Crystal	Symmetry	Theory	Remark	Intrinsic resistivity at 300 K [μΩ-cm]
VTaSi₂As₂	P4mm, #99	r2SCAN meta-GGA	doubtful	49.4
Al₄ZrHf	F4̄3m, #216	DFT (PBEsol)	doubtful	34.2
CuAgAu₂	P4/mmm, #123	r2SCAN meta-GGA	-	2.9
Al₂IrRhBa	I4̄m2, #119	DFT (PBEsol)	-	23.1